Relaxed structures from a DFT study of O on N's site at the perfect basal screw dislocation in AlN (P63mc)

They can include metastable forms and reference structures, such as a clean host or a free molecule. Learned potentials proposed many of the starting structures, and made any amorphous part.

The defect in the dipole's cell (Al288N287O, net moment 1 μB), relaxed in r2SCAN:
576
Lattice="16.2484 -14.9327 1.5532 16.1962 14.9327 -1.5536 0 0 12.4276" pbc="T T T"
N 22.724 7.204 -0.691
Al 10.131 7.762 -0.593
Al 20.929 7.774 -0.488
N 20.934 9.67 -0.462
N 20.941 4.721 -0.376
Al 11.943 5.282 -0.38
N 11.928 7.177 -0.434
N 17.329 7.178 -0.365
Al 15.533 7.767 -0.357
N 15.533 9.662 -0.362
Al 11.929 10.246 -0.449
Al 17.327 10.253 -0.359
N 15.544 4.688 -0.272
Al 17.336 5.283 -0.283
N 17.322 12.149 -0.292
Al 15.528 12.738 -0.268
N 11.927 2.191 -0.154
Al 20.935 2.824 -0.22
N 17.329 2.197 -0.094
Al 15.536 2.79 -0.116
N 15.559 -0.295 0.131
Al 17.345 0.298 0.114
N 20.972 -0.284 0.217
Al 11.957 0.289 0.165
N 3.773 2.199 0.18
N 25.497 2.2 0.189
Al 29.054 2.791 0.16
N 17.35 -2.784 0.303
Al 15.558 -2.194 0.274
Al 22.739 0.387 0.327
N 11.964 -2.793 0.359
Al 20.967 -2.189 0.406
N 10.198 -0.307 0.354
Al 10.176 -2.193 0.501
Al 7.442 2.788 0.519
N 10.167 -5.257 0.61
Al 22.76 -4.673 0.641
N 22.752 -2.774 0.626
N 7.44 4.684 0.585
Al 25.484 5.316 0.554
Al 23.814 2.885 0.759
N 26.382 -5.272 0.938
Al 6.535 -4.675 0.922
N 23.698 4.769 0.867
N 9.214 7.17 0.945
Al 23.648 7.756 0.851
N 6.521 -2.775 0.954
Al 9.225 5.271 0.957
Al 26.384 -2.186 1.055
N 20.028 7.177 1.09
Al 12.836 7.765 1.125
N 12.837 9.658 1.11
Al 20.026 10.252 1.11
N 28.174 -2.792 1.196
Al 4.73 -2.201 1.167
N 26.387 -0.295 1.201
N 9.177 2.187 1.241
N 12.849 4.687 1.2
Al 20.037 5.282 1.186
N 14.631 7.176 1.196
Al 18.232 7.767 1.179
N 18.231 9.662 1.185
Al 14.631 10.249 1.192
Al 6.479 0.322 1.3
N 18.246 4.686 1.278
Al 14.64 5.28 1.264
N 14.628 12.145 1.269
Al 18.225 12.738 1.269
N 4.718 -0.304 1.368
N 31.774 -0.297 1.428
Al 28.159 0.292 1.389
N 20.047 2.185 1.414
Al 12.84 2.792 1.384
Al 18.239 2.786 1.432
Al 1.116 0.299 1.454
N 14.627 2.194 1.45
N 14.649 -12.737 1.659
Al 18.241 -12.136 1.692
N 12.873 -0.301 1.734
N 18.25 -0.298 1.693
Al 14.651 0.294 1.665
Al 20.039 0.284 1.723
N 28.132 2.193 1.702
N 18.257 -10.238 1.837
Al 14.665 -9.653 1.842
N 14.659 -2.788 1.842
Al 18.252 -2.199 1.849
Al 4.681 2.805 1.776
N 12.873 -10.245 1.895
Al 20.048 -9.642 1.928
N 14.659 -7.757 1.91
Al 18.253 -7.165 1.933
N 18.255 -5.271 1.927
Al 14.659 -4.683 1.918
N 20.041 -2.796 1.947
Al 12.867 -2.197 1.885
Al 9.221 0.273 1.899
N 6.435 2.175 1.937
Al 26.34 2.788 1.854
N 20.049 -7.748 2.022
Al 12.865 -7.165 1.978
N 12.866 -5.273 1.995
Al 20.051 -4.688 2.002
N 9.26 -7.73 2.145
N 9.237 -2.779 2.098
N 23.672 -0.276 2.064
N 26.37 4.678 2.076
Al 6.505 5.27 2.127
Al 23.668 -7.171 2.244
N 23.673 -5.268 2.22
Al 9.249 -4.68 2.184
Al 23.665 -2.185 2.195
N 7.454 -5.27 2.45
N 22.731 7.146 2.43
Al 25.467 -4.679 2.475
Al 7.454 -2.19 2.496
Al 22.752 5.232 2.485
Al 10.131 7.761 2.513
N 25.45 -2.778 2.565
N 10.157 4.682 2.557
Al 20.942 7.76 2.62
N 20.94 9.658 2.643
N 3.82 -2.785 2.721
N 7.5 -0.296 2.707
N 20.956 4.655 2.741
Al 11.943 5.282 2.725
N 11.928 7.177 2.672
N 17.328 7.175 2.738
Al 15.533 7.765 2.748
N 15.534 9.66 2.744
Al 11.931 10.242 2.657
Al 17.328 10.251 2.747
Al 29.082 -2.198 2.775
Al 25.405 0.282 2.771
Al 10.152 2.796 2.782
N 15.541 4.687 2.833
Al 17.333 5.28 2.82
N 17.323 12.147 2.814
Al 15.529 12.737 2.837
N 29.084 -0.302 2.923
N 2.023 -0.297 2.981
Al 3.805 0.308 2.97
Al 30.865 0.294 2.998
N 11.927 2.19 2.951
N 17.32 2.194 3.005
Al 15.53 2.789 2.985
Al 20.849 2.769 2.985
N 17.34 -12.735 3.221
Al 15.552 -12.143 3.229
N 15.555 -0.298 3.237
Al 17.341 0.294 3.223
N 20.89 -0.355 3.343
Al 11.957 0.289 3.271
O 22.413 1.964 3.266
N 3.773 2.199 3.286
Al 29.053 2.789 3.264
N 15.563 -10.245 3.38
Al 17.354 -9.65 3.397
N 17.35 -2.788 3.41
Al 15.557 -2.196 3.381
N 25.366 2.167 3.432
N 20.957 -10.229 3.482
Al 11.967 -9.656 3.477
N 11.956 -7.758 3.537
N 17.352 -7.755 3.477
Al 15.558 -7.167 3.466
N 15.559 -5.272 3.472
Al 17.353 -4.683 3.473
N 11.962 -2.796 3.466
Al 20.926 -2.236 3.519
N 10.197 -0.309 3.46
Al 22.659 0.185 3.536
Al 20.958 -7.167 3.594
N 20.96 -5.267 3.579
Al 11.961 -4.687 3.556
Al 10.175 -2.194 3.607
Al 7.442 2.788 3.626
Al 10.162 -7.164 3.695
N 10.164 -5.268 3.725
Al 22.755 -4.677 3.75
N 22.735 -2.774 3.739
N 7.44 4.684 3.691
Al 25.441 5.253 3.68
N 22.752 -7.763 3.772
N 26.382 -5.273 4.043
Al 6.536 -4.676 4.027
N 23.65 4.633 4.048
Al 23.642 7.754 3.957
N 6.522 -2.776 4.061
Al 9.225 5.271 4.064
N 9.215 7.171 4.052
Al 26.389 -2.197 4.161
Al 23.665 2.744 4.228
N 20.027 7.171 4.188
Al 12.836 7.764 4.232
N 12.838 9.656 4.217
Al 20.027 10.248 4.214
N 28.178 -2.798 4.302
Al 4.731 -2.201 4.273
N 26.403 -0.313 4.306
N 9.177 2.187 4.347
N 12.848 4.687 4.306
Al 20.029 5.279 4.291
N 14.632 7.176 4.302
Al 18.231 7.764 4.282
N 18.232 9.66 4.291
Al 14.632 10.248 4.298
Al 6.48 0.323 4.406
N 18.231 4.693 4.383
Al 14.639 5.28 4.369
N 14.631 12.143 4.375
Al 18.226 12.736 4.375
N 4.719 -0.304 4.475
N 31.776 -0.298 4.532
Al 28.168 0.284 4.492
Al 12.838 2.792 4.49
Al 1.118 0.299 4.56
N 14.625 2.195 4.557
N 19.94 2.184 4.553
Al 18.185 2.795 4.555
N 14.647 -12.739 4.763
Al 18.241 -12.137 4.798
N 12.87 -0.302 4.84
N 18.223 -0.308 4.812
Al 14.649 0.294 4.773
Al 19.999 0.292 4.843
N 28.147 2.187 4.804
N 18.257 -10.238 4.943
Al 14.663 -9.654 4.948
N 14.658 -2.789 4.95
Al 4.682 2.806 4.882
N 12.871 -10.248 5.004
Al 20.048 -9.642 5.035
N 14.657 -7.758 5.018
Al 18.252 -7.166 5.04
N 18.252 -5.273 5.036
Al 14.658 -4.684 5.024
Al 12.865 -2.198 4.992
Al 18.241 -2.203 4.964
Al 9.221 0.273 5.005
N 6.436 2.175 5.044
Al 26.375 2.792 4.97
N 20.048 -7.749 5.13
Al 12.863 -7.169 5.083
N 12.866 -5.276 5.101
Al 20.047 -4.691 5.121
N 20.031 -2.8 5.079
N 23.705 -0.317 5.145
N 9.236 -2.778 5.205
N 26.376 4.681 5.19
Al 6.506 5.269 5.234
N 9.238 -7.774 5.257
N 23.674 -5.269 5.326
Al 9.247 -4.678 5.291
Al 23.674 -2.21 5.315
Al 23.668 -7.172 5.351
N 22.73 7.159 5.537
N 7.454 -5.274 5.553
Al 25.47 -4.687 5.584
Al 7.453 -2.189 5.602
Al 22.726 5.257 5.622
Al 10.132 7.76 5.622
N 25.46 -2.789 5.675
N 10.156 4.682 5.664
Al 20.936 7.759 5.725
N 20.938 9.658 5.749
N 3.821 -2.788 5.826
N 7.5 -0.295 5.813
N 20.931 4.692 5.846
Al 11.943 5.281 5.833
N 11.929 7.176 5.779
N 17.327 7.18 5.846
Al 11.933 10.241 5.764
Al 29.086 -2.2 5.881
Al 25.442 0.273 5.868
N 22.654 2.168 5.923
Al 10.152 2.796 5.889
N 15.536 4.689 5.94
Al 17.328 5.286 5.928
Al 15.532 7.767 5.854
N 15.534 9.661 5.851
Al 17.328 10.251 5.853
N 17.324 12.147 5.92
Al 15.531 12.737 5.944
N 29.092 -0.304 6.027
Al 20.899 2.789 6.037
N 2.025 -0.298 6.087
Al 3.807 0.308 6.076
Al 30.872 0.293 6.103
N 11.926 2.191 6.059
N 17.294 2.195 6.126
Al 15.516 2.792 6.1
N 17.342 -12.736 6.326
Al 15.554 -12.143 6.333
N 15.546 -0.299 6.349
Al 17.328 0.297 6.337
N 20.936 -0.309 6.438
Al 11.956 0.289 6.378
N 3.775 2.198 6.393
Al 29.065 2.792 6.367
N 15.564 -10.245 6.485
Al 17.355 -9.649 6.504
N 17.344 -2.788 6.524
Al 15.552 -2.196 6.49
N 25.401 2.19 6.504
N 20.957 -10.229 6.588
Al 11.967 -9.65 6.582
N 11.954 -7.754 6.642
N 17.352 -7.754 6.585
Al 15.558 -7.166 6.572
N 15.558 -5.272 6.579
Al 17.352 -4.682 6.582
N 11.961 -2.797 6.572
Al 20.95 -2.205 6.627
N 10.197 -0.308 6.566
Al 22.699 0.33 6.56
Al 20.959 -7.169 6.703
N 20.962 -5.272 6.69
Al 11.959 -4.689 6.66
Al 10.175 -2.193 6.713
Al 7.442 2.789 6.733
Al 10.156 -7.171 6.794
N 10.162 -5.272 6.825
N 22.741 -2.784 6.849
N 7.44 4.684 6.799
Al 25.452 5.281 6.791
N 22.753 -7.764 6.879
Al 22.756 -4.681 6.86
Al 6.535 -4.676 7.132
Al 23.645 7.765 7.064
N 26.385 -5.276 7.152
N 6.521 -2.777 7.166
N 23.672 4.697 7.167
Al 9.226 5.27 7.172
N 9.215 7.169 7.16
Al 26.396 -2.198 7.268
Al 23.674 2.8 7.284
N 20.022 7.183 7.298
Al 12.836 7.764 7.34
N 12.839 9.657 7.325
Al 20.025 10.251 7.32
N 28.184 -2.799 7.408
Al 4.731 -2.201 7.379
N 26.42 -0.31 7.406
N 12.847 4.687 7.414
Al 20.02 5.289 7.395
N 14.631 7.177 7.41
Al 18.227 7.769 7.39
N 18.23 9.664 7.399
Al 14.632 10.249 7.405
Al 6.48 0.323 7.513
N 9.177 2.187 7.455
N 18.228 4.695 7.489
Al 14.637 5.282 7.478
N 14.633 12.144 7.482
Al 18.225 12.737 7.482
N 4.718 -0.304 7.582
N 31.781 -0.298 7.638
Al 28.182 0.287 7.595
N 19.98 2.196 7.625
Al 12.834 2.793 7.601
Al 18.206 2.795 7.647
Al 1.121 0.299 7.666
N 14.618 2.195 7.67
N 14.655 -12.739 7.869
Al 18.243 -12.136 7.904
N 12.868 -0.302 7.949
N 18.241 -0.298 7.913
Al 14.646 0.295 7.883
Al 20.023 0.308 7.94
N 28.16 2.19 7.905
N 18.258 -10.238 8.049
Al 4.682 2.805 7.99
Al 26.39 2.806 8.05
N 12.876 -10.245 8.107
Al 14.667 -9.651 8.053
Al 20.049 -9.642 8.143
N 14.658 -7.755 8.124
Al 18.255 -7.163 8.147
N 18.257 -5.268 8.143
Al 14.658 -4.682 8.131
N 14.656 -2.788 8.059
Al 12.864 -2.197 8.099
Al 18.25 -2.196 8.068
Al 9.221 0.274 8.113
N 20.049 -7.749 8.238
Al 12.864 -7.164 8.188
N 12.865 -5.273 8.206
Al 20.053 -4.68 8.226
N 20.042 -2.784 8.18
N 23.722 -0.298 8.225
N 6.435 2.175 8.151
N 9.237 -2.777 8.31
N 26.39 4.692 8.29
Al 6.505 5.27 8.342
N 9.244 -7.754 8.364
N 23.677 -5.27 8.435
Al 9.248 -4.676 8.394
Al 23.678 -2.191 8.41
Al 23.67 -7.172 8.46
N 22.726 7.185 8.643
N 7.455 -5.266 8.659
Al 25.471 -4.683 8.69
Al 7.454 -2.189 8.708
Al 22.727 5.29 8.719
Al 10.132 7.761 8.729
N 25.463 -2.784 8.778
N 10.157 4.682 8.772
Al 20.931 7.772 8.833
N 3.82 -2.786 8.932
N 7.5 -0.295 8.919
N 22.655 2.175 8.918
N 20.935 4.71 8.949
Al 11.943 5.282 8.941
N 11.929 7.177 8.887
N 20.936 9.668 8.857
Al 11.933 10.243 8.871
Al 29.089 -2.2 8.988
Al 25.451 0.28 8.959
Al 10.151 2.796 8.998
N 15.537 4.689 9.048
Al 17.328 5.286 9.035
N 17.325 7.181 8.954
Al 15.531 7.768 8.963
N 15.532 9.662 8.959
Al 17.326 10.254 8.961
N 17.322 12.15 9.028
N 29.1 -0.304 9.131
Al 20.906 2.809 9.118
Al 15.528 12.738 9.053
N 2.023 -0.297 9.195
Al 3.805 0.308 9.184
Al 30.878 0.295 9.209
N 11.926 2.191 9.168
N 17.311 2.198 9.226
Al 15.525 2.791 9.204
N 17.347 -12.736 9.432
Al 15.561 -12.141 9.437
Al 17.341 0.3 9.439
N 15.555 -0.296 9.454
N 20.949 -0.295 9.54
Al 11.956 0.29 9.486
N 3.773 2.199 9.5
Al 29.081 2.798 9.466
N 15.568 -10.243 9.59
Al 17.358 -9.647 9.61
N 17.35 -2.783 9.628
Al 15.557 -2.194 9.596
Al 22.712 0.339 9.64
N 25.41 2.202 9.575
N 20.957 -10.23 9.696
Al 11.978 -9.642 9.687
N 17.355 -7.752 9.691
N 11.959 -7.747 9.748
Al 15.561 -7.163 9.678
N 15.561 -5.269 9.685
Al 17.355 -4.678 9.688
N 11.962 -2.794 9.68
Al 20.958 -2.193 9.731
N 10.197 -0.307 9.674
Al 20.96 -7.164 9.809
N 20.966 -5.266 9.795
Al 11.962 -4.684 9.767
Al 10.175 -2.192 9.82
Al 7.442 2.788 9.84
Al 10.163 -7.157 9.899
N 10.165 -5.262 9.931
N 7.44 4.684 9.905
Al 25.46 5.3 9.884
N 22.753 -7.764 9.986
Al 22.76 -4.671 9.965
N 22.749 -2.77 9.951
Al 6.534 -4.67 10.238
N 23.677 4.712 10.243
Al 23.647 7.784 10.167
N 26.385 -5.274 10.258
N 6.521 -2.772 10.272
Al 23.68 2.821 10.281
Al 9.225 5.271 10.278
N 9.215 7.17 10.266
Al 26.398 -2.194 10.371
N 20.019 7.189 10.405
Al 12.836 7.765 10.448
N 12.837 9.658 10.433
Al 20.024 10.254 10.428
N 28.185 -2.797 10.514
Al 4.73 -2.2 10.486
N 26.429 -0.305 10.499
N 12.849 4.687 10.522
Al 20.019 5.297 10.5
N 14.632 7.177 10.518
Al 18.225 7.771 10.498
N 18.228 9.666 10.506
Al 14.63 10.25 10.514
Al 6.479 0.323 10.62
N 9.176 2.187 10.562
N 18.231 4.697 10.595
Al 14.641 5.28 10.587
N 14.627 12.146 10.591
Al 18.224 12.738 10.59
N 4.718 -0.303 10.689
N 31.775 -0.296 10.75
Al 28.189 0.292 10.696
N 19.994 2.207 10.72
Al 12.84 2.792 10.708
Al 18.217 2.798 10.75
Al 1.117 0.299 10.775
N 14.628 2.196 10.777
N 14.665 -12.738 10.972
Al 18.241 -12.136 11.012
N 18.254 -0.294 11.017
Al 14.651 0.296 10.988
Al 20.038 0.317 11.044
N 28.181 2.194 10.996
N 12.872 -0.3 11.055
Al 4.681 2.805 11.097
Al 26.423 2.821 11.113
N 12.884 -10.239 11.209
N 18.257 -10.238 11.157
Al 14.673 -9.648 11.159
Al 20.048 -9.642 11.249
N 14.662 -7.753 11.23
N 18.26 -5.266 11.249
Al 14.661 -4.68 11.238
N 14.659 -2.786 11.164
Al 12.866 -2.196 11.206
Al 18.256 -2.193 11.173
Al 9.221 0.272 11.221
N 20.049 -7.749 11.343
Al 12.869 -7.16 11.294
Al 18.256 -7.161 11.254
N 12.868 -5.269 11.313
Al 20.056 -4.676 11.331
N 20.049 -2.778 11.283
N 23.736 -0.284 11.34
N 6.434 2.175 11.258
N 9.238 -2.772 11.417
N 26.398 4.707 11.379
Al 6.505 5.269 11.448
N 9.246 -7.738 11.466
N 23.678 -5.268 11.54
Al 9.251 -4.67 11.501
Al 23.682 -2.176 11.517
Al 23.67 -7.17 11.565
N 7.457 -5.252 11.766
Al 25.471 -4.678 11.795
Al 7.453 -2.19 11.816
Al 22.73 5.314 11.794
N 25.465 -2.779 11.883
N 22.676 2.213 11.907
N 10.157 4.682 11.879
N 3.819 -2.783 12.04
N 7.5 -0.295 12.028
Al 25.472 0.295 12.047
Al 29.081 -2.196 12.097
Al 10.152 2.796 12.104
N 29.082 -0.298 12.247
N 2.023 -0.296 12.303
Al 3.805 0.308 12.291
Al 30.866 0.295 12.321
N 17.342 -12.735 12.542
Al 15.554 -12.142 12.55
N 15.565 -10.244 12.7
Al 17.356 -9.648 12.718
N 20.957 -10.229 12.802
Al 11.985 -9.637 12.79
N 17.354 -7.753 12.797
Al 15.56 -7.164 12.787
N 15.561 -5.27 12.792
Al 17.354 -4.679 12.793
N 11.964 -7.744 12.853
Al 20.961 -7.167 12.914
N 20.967 -5.27 12.897
Al 11.964 -4.684 12.875
Al 10.169 -7.15 13.003
N 22.754 -7.764 13.092
